Simulation summary

When LiAcMg7Zn15N16 (P3m1) is calculated with r2SCANh, the computed band gap is 1.3 eV. We ran HSE06 on Ca3Cu12O16Sn (C2/m) and found that its computed band gap is 1.0 eV.